Calculated properties

Task: estimate the PBEsol on HSE06 geometries result for the hydrogen interstitial neighboring interstitial nitrogen (H_i–N_i) in GaN (charge +1, spin 1/2, about C1 symmetry, nucleus: Ga with 4 N at 1.90 to 1.94 Å, 1.92 Å from the atom with the most spin) (remark: the isotropic part lacks core polarization).
Answer: A_iso(⁶⁹Ga) -49.7 MHz and anisotropic part (A∥ − a_iso)/2 of the ⁶⁹Ga hyperfine interaction -1.50 MHz

Q: What does DD-PBE0 on HSE06 geometries give for N on O's site next to N on O's site in beta-Ga2O3 [C2/m] (charge +1, spin 1/2, on the O site with 3 Ga at a mean 1.87 Å and the O site with 3 Ga at a mean 1.87 Å, about C2h symmetry, nucleus: Ga with 6 O at 1.91 to 2.12 Å, 4.35 Å from the atom with the most spin, mean of 4 alike) (remark: this charge is never the stable one; the isotropic part lacks core polarization)?
A: The A_iso(⁶⁹Ga) is -3.12 MHz and the anisotropic part (A∥ − a_iso)/2 of the ⁶⁹Ga hyperfine interaction is 0.17 MHz.

Task: estimate the PBEsol on HSE06 geometries result for aluminum substituting for zinc neighboring a vacancy on the indium sublattice (AlZn–VIn) in InGaZnO4 [P2/m] (Ga and Zn ordered in rows, charge -1, spin 1/2, on the In site with 6 O at a mean 2.19 Å, about Cs symmetry, nucleus: Ga with 5 O at 1.87 to 2.17 Å, 3.7 Å from the atom with the most spin, mean of 2 alike) (remark: the isotropic part lacks core polarization).
Answer: A_iso(⁶⁹Ga) -8.23 MHz and anisotropic part (A∥ − a_iso)/2 of the ⁶⁹Ga hyperfine interaction 0.24 MHz